With DFT (PBE), we obtain for monoclinic Sc<sub>2</sub>Nb<sub>2</sub>AuAg (Cm) an average distance from Nb to its 12 nearest neighbors of 3.009 Å.